At the LDA level, Ti<sub>4</sub>Ni<sub>5</sub>Ag<sub>3</sub>Al<sub>4</sub> (space group #215) (remark: doubtful: it includes the strain energy of another functional's geometry) shows a TiAg<sub>2</sub>Al–TiNi<sub>2</sub>Al mixing energy (Fm-3m endmembers as reference) of 59.06 meV/atom.